r2SCAN predicts that Se on the O site (SeO) in bixbyite indium(III) oxide [Ia-3] (net spin 0 μB at charge +4 and 1 μB at charge +3) (remark: it has rearranged away from the named sites; one charge is never the lowest (negative U); such values missed their lab check) has a Franck–Condon energy EFC in final charge state +4, from the ground-state geometry of initial charge state +3 of 1.66 eV, a S (q = +4, from the q = +3 geometry) of 48, a 1D effective phonon energy ħΩ, charge +4, +4/+3 CCD of 32 meV and a 1D effective phonon energy ħΩ, charge +3, +4/+3 CCD of 22 meV. RPBE//r2SCAN+rVV10 predicts that the reaction Cd* + F* + Si(CH3)3(OCH3)(g) → Cd(OCH3)* + SiF(CH3)3(g) at a top Cd atom (originally bonded to 7 F) on CdF₂ (111) (1.50 nm² cell) (remark: not checked against measurements; a state may be metastable) has an energy of reaction for ligand uptake of -0.17 eV. r2SCAN with semicore states gives the 12 Zn atoms in a-In-Zn-O (cation ratio In:Zn = 5:1) (defect-free, quenched sample 4) (remark: such values missed their lab check; a learned potential made the glass) a mean absolute ⁶⁷Zn NQCC (C_Q) over all Zn nuclei of 24.1 MHz, an average absolute ⁶⁷Zn NQCC (C_Q) across the 8 sites bonded to 4 O atoms of 26.3 MHz and an average absolute ⁶⁷Zn NQCC (C_Q) across the 4 sites bonded to 5 O atoms of 19.8 MHz. LAK on r2SCAN geometries predicts that an O atom (bonded to 4 Zn at 1.93 to 2.10 Å) in a-Ga-Zn-O (cation ratio Ga:Zn = 1:5) (defect-free, quenched sample 3) (remark: such values missed their lab check; a learned potential made the glass) has a ¹⁷O NMR quadrupolar coupling parameter C_Q of -2.23 MHz. harmonic transition-state theory on r2SCAN+rVV10//rev-vdW-DF2 predicts that CO* → C* + O* on CO-precovered Ir(111) (3.9 CO/nm²) (1.03 nm² cell) (remark: the same calculation in rev-vdW-DF2 missed its lab check on clean surfaces' barriers) has a log₁₀ of the forward rate constant kf (s⁻¹) at 200 °C of -22.1, a log₁₀ of the forward rate constant kf (s⁻¹) at 300 °C of -16.2, a log₁₀ of the forward rate constant kf (s⁻¹) at 400 °C of -12.0, a log10 of the site-normalized backward rate constant in s⁻¹ at unit coverages, 300 °C of -5.7 and a log10(sr) at 300 °C, with sr the reactive sticking coefficient without blocking by the layer of -13.6. PBEsol gives NaCl-type MgO with 4 B on Mg sites and 2 vacant Mg sites in 16 formula units (lowest arrangement found, stress-free, space group Cm, pseudocubic axes a ≤ b ≤ c, single domain at 0 K and fixed strain) (remark: the same calculation in r2SCAN+rVV10 missed its lab check; the rock-salt cell is partly reconstructed; r2SCAN+rVV10 misses the rise in permittivity seen in real (Be,Mg)O films) a smallest eigenvalue of the static dielectric tensor of 7.47, a middle eigenvalue of ε_static of 7.92 and a highest principal value of the static permittivity tensor of 8.11. HSE06 on r2SCAN geometries predicts that an O atom (bonded to 4 Zn; 2.85 Å from the defect) at an O vacancy with one H 2.5 Å away (charge -1; as H on metal; the missing O was bonded to 1 In and 3 Zn; the metals nearest to the vacant site are In at 1.6 Å, Zn at 1.8 Å, Zn at 1.8 Å, Zn at 2.1 Å and In at 3.4 Å) in amorphous In-Zn oxide (In:Zn = 1:2) (remark: such values missed their lab check; a learned potential made the glass; it may ionize in a larger cell; metals trap two of the electrons, and in HSE06 such forms are almost never as stable as charge +1; the sign means little, as η is near 1) has a ¹⁷O NMR quadrupolar coupling parameter C_Q of 1.25 MHz. optB88-vdW on rev-vdW-DF2 geometries predicts that an ordered monolayer of the phosphonic acid C4H11O3P (R-PO(OH)2 → RPO3H* + H*, R = butyl, H* on a surface anion) on bare α-Al2O3(1-102) (remark: not checked against measurements; a small difference, which magnifies errors; at one density or more, protons moved, so the layer isn't quite the equation's product) has a ΔE_rxn per additional molecule for a coverage change from 2.74 to 4.11 nm⁻² (exothermic if negative) of -4.4 eV. PBEsol on HSE06 geometries gives W on the Hf site paired with Al on the Hf site (WHf–AlHf) in ordered Hf₀.₅Zr₀.₅O₂ [Pc] (polar orthorhombic phase, Hf and Zr in alternate (001) planes, charge -2, spin 3/2, about C1 symmetry, nucleus: Zr with 7 O at 2.05 to 2.29 Å, 3.42 Å from the atom with the most spin) (remark: not checked against measurements) a CQ(⁹¹Zr) of -17.3 MHz. DD-RSH-CAM predicts that interstitial Fe in YAG (Y3Al5O12) [Ia-3d] (remark: a lower state may be missing; this method missed its lab check on levels) has a ZPL position for electron capture by a center of charge +3 of 4.63 eV, a Franck-Condon shift dFC for capture of an electron by a center of charge +3 of 1.29 eV, a mean phonon energy Eph for capture of an electron by the +3 charge state of 79 meV, a Huang–Rhys factor (lower bound) for electron capture in the +3 charge state of 16.4, a classical CC-diagram barrier to nonradiative electron trapping by a defect of charge +3 of 2.16 eV and a PL peak position for radiative electron capture by the +3 charge state of 3.34 eV. HSE06 predicts that S on the N site paired with Ga on the Al site (SN–GaAl) in w-aluminum nitride (charge 0, spin 1/2, about Cs symmetry, nucleus: S with 3 Al at 2.21 to 2.25 Å and 1 Ga at 2.36 Å, part of the defect, 2.36 Å from the atom with the most spin) (remark: the isotropic part lacks core polarization) has an isotropic component of the sulfur-33 hyperfine interaction of -1.69 MHz and a b(³³S) [A∥ = a + 2b] of -0.14 MHz. B3LYP-D4/C-PCM with 12 explicit outer waters predicts that the [In(C₆H₅N₃)₂(H₂O)₄]3+ cation in aqueous media (octahedral, singlet, ligand bound by 2 ring N, protonated at ring N ×2; ligand, in any protonation state: benzotriazole) has a mean length of the bonds between In and the ligand's endocyclic N of 2.250 Å, a mean indium–oxygen distance for inner-sphere water ligands of 2.200 Å, a H-bond count with outer waters (solute as donor) of 10 and a number of H-bonds accepted from outer-shell waters of 1. r2SCAN gives an O atom (bonded to 1 Ga and 3 Zn; 3.69 Å from the defect) at an O vacancy (charge +2; the missing O was bonded to 4 Zn; nearest metals Zn at 2.4 Å, Zn at 2.5 Å, Zn at 2.7 Å, Zn at 2.8 Å and Zn at 3.2 Å) in a-Ga-Zn-O (cation ratio Ga:Zn = 1:2) (remark: such values missed their lab check; a learned potential made the glass) a ¹⁷O NMR quadrupolar coupling parameter C_Q of 2.59 MHz and a quadrupolar asymmetry of 0.62. r2SCAN on HSE06 geometries gives a N monovacancy paired with Be on the B site (VN–BeB) in c-boron nitride (charge -1, spin 1/2, about Cs symmetry, nucleus: N with 3 B at 1.52 to 1.53 Å and 1 Be at 1.70 Å, 4.06 Å from the atom with the most spin) a ¹⁴N nuclear quadrupole coupling constant of -1.89 MHz and an atomic spin population (Voronoi partitioning) of 0.010 electrons. PBE0-D3(BJ)//ωB97X-D3(BJ) gives the pre-reaction complex of the gas-phase ligand exchange ReCl₅ + BH₃ → ReHCl₄ + BH₂Cl (triplet) (remark: not checked against measurements; strong spin-orbit coupling is left out) a H_rel (298 K, separated reactants as zero) of -31.9 kJ mol⁻¹. ωB97M-V//ωB97X-D3(BJ) gives the reactant complex of the gas-phase protolysis ScBr3 + CH3CH2OH → Sc(CH3CH2O)Br2 + HBr (singlet) (remark: not checked against measurements) a H_rel (298 K, separated reactants as zero) of -148.7 kJ mol⁻¹. binary-encounter-Bethe (BEB) theory on G0W0 levels//ωB97X-D3(BJ) predicts that gaseous SiH2(nPr) (name: dihydrido(propyl)silicon) (remark: not checked against measurements) has a total electron-impact ionization cross section Q_ion(10 eV) of 0.277 Å², a total electron-impact ionization cross section Q_ion(12 eV) of 0.661 Å², a total electron-impact ionization cross section Q_ion(15 eV) of 2.21 Å², a total electron-impact ionization cross section Q_ion(20 eV) of 5.42 Å², a total electron-impact ionization cross section Q_ion(30 eV) of 9.87 Å² and a total electron-impact ionization cross section Q_ion(50 eV) of 13.0 Å². r2SCAN predicts that a Ga atom (neighbours O at 1.79, 1.81 and 1.90 Å; H at 1.69 Å; nearest metal Ga at 3.11 Å; 1.69 Å from the defect) at an O vacancy holding two H (charge +2; as one H on metal and a hydroxyl; the missing O was bonded to 2 In and 1 Ga; nearest metals Ga at 1.8 Å, In at 2.1 Å, In at 2.5 Å, Ga at 2.9 Å and Zn at 3.1 Å) in amorphous In-Ga-Zn-O (In:Ga:Zn = 2:3:1) (remark: not checked against measurements; a learned potential made the glass; without the cell's charged background, about 0.2 eV higher per unit of positive charge; with the core hole its sign may differ) has an initial-state Ga 1s core-level binding energy shift relative to the Ga average in the defect-free film of 0.71 eV and a Ga 1s BE shift (initial state only, same atom, defective minus pristine) of 0.84 eV. TASK on r2SCAN geometries gives GaAlAs2 (P-4m2) with Mg on 12.5% of the Ga sites (1.4×10²¹ cm⁻³) (ordered alloy, periodic array of neutral dopants, at the undoped r2SCAN lattice, no spin-orbit coupling) (remark: not checked against measurements) a height of the zone-center valley above the bottom of the conduction band in the pure host of 0.159 eV, a doping shift ΔEΓ − ΔEc of the CB valley at Γ relative to the band edge of 0.032 eV, an energy of the conduction-band valley at fractional position 0.94 along the Γ→M line relative to the conduction-band minimum, undoped host of 0.352 eV and a Δ energy of the conduction valley 0.94 of the way from Γ to M above the CBM, doped vs. undoped of -0.098 eV. harmonic transition-state theory on RPBE//rev-vdW-DF2 gives the decomposition of surface-bound HCOOH to surface-bound HCOO and H on Rh(111) with 9.9 coadsorbed F atoms per nm² (1.01 nm² cell) (remark: the barrier may be too high, as the path starts above the reactants' lowest state; any barrier to entering the layer is left out) a log10(sr) at 300 °C, with sr the reactive sticking coefficient without blocking by the layer of -15.5. r2SCAN ΔSCF on HSE06 geometries gives a Si atom (bonded to 3 Si at 2.34 to 2.40 Å and 1 As at 2.39 Å; bonded to the added As; 1.9 Å into the Si from the interface) at a Si dangling bond (backed by three Si, a model of the Pb1 centre) with As in place of the Si (charge 0; 0.5 Å into the Si from the interface) in a stack of SiO₂ film on the Si(001) substrate (remark: atoms' shifts narrowly missed their lab check; one small model of the interface; the frozen core made Si's shifts 12% too large in test molecules) a binding-energy shift of the Si 2p photoemission line from its mean position in the defect-free Si interior of 0.20 eV. HSE06-D3(BJ)//r2SCAN+rVV10 with a ωB97M-V cluster correction gives the reaction O-H* + SiMe2Cl2 → O-SiMe2Cl* + HCl (first ligand exchange) on (101) face of α-cristobalite (SiO₂) bearing 4.9 single silanols (≡Si–OH) per square nanometre (1.63 nm² cell) (remark: not checked against measurements) a ΔE_ads of the pre-reaction complex (negative when bound) of -0.63 eV, an E(separated products) − E(separated reactants) of -0.49 eV, an energy of reaction with all products still adsorbed, relative to the isolated reactants of -0.70 eV and an energy cost of releasing the product molecule from the surface into the gas phase of 0.21 eV. r2SCAN+rVV10 gives one In atom on free-standing monolayer 1H-MoS2 with two S vacancies, one in each face and as close as they can be (where it lands) a shortest In-S distance of 3.33 Å. HSE06 predicts that Zn on the Ga site (ZnGa) in β-gallium(III) oxide (on the Ga site with 4 O neighbours at a mean 1.84 Å, net spin 1 μB at charge 0 and 0 μB at charge -1, in a metastable form at charge -1) (remark: such energies were too low in their lab check) has a vertical photoluminescence energy for electron capture at charge 0 of 1.91 eV and a vertical excitation energy from the defect level to the CBM, initial charge state -1 of 4.08 eV.